{"compound": "Mg12Co5Ni", "space_group": "C222", "method": "PBEsol", "mean separation ⟨d⟩ between cobalt and its 10 closest neighbors [Å]": 2.630}